{"formula": "CN overlayer on Mo(110)", "case": "surface cell area 1.12 nm²", "xc": "rev-vdW-DF2", "mean formation energy per adsorbate (0.9 per nm², against CH4(g), NH3(g) and H2(g)) [eV]": 0.44, "mean formation energy per adsorbate (1.8 per nm², against CH4(g), NH3(g) and H2(g)) [eV]": 0.37, "mean formation energy per adsorbate (2.7 per nm², against CH4(g), NH3(g) and H2(g)) [eV]": 0.45, "mean formation energy per adsorbate (3.6 per nm², against CH4(g), NH3(g) and H2(g)) [eV]": 0.47, "mean formation energy per adsorbate (4.5 per nm², against CH4(g), NH3(g) and H2(g)) [eV]": 0.56, "mean formation energy per adsorbate (5.3 per nm², against CH4(g), NH3(g) and H2(g)) [eV]": 0.64}